| Crystal | Space group | Method | Result |
|---|---|---|---|
| Tl2UV2S6 | C2/m | r2SCAN | CBM effective mass 2.80 m_e |
| Y2IrCu2 | C2/m | r2SCAN | unscreened free-electron (Drude) plasma energy 3.22 eV; lowest bare plasma energy over all polarisations 2.64 eV; lowest plasmon frequency 13.03 eV; −ε<sub>1</sub>/ε<sub>2</sub> at 633 nm 0.14; solar absorptance of an opaque sample 42 %; daylight transmittance of a 10 nm film 26 % |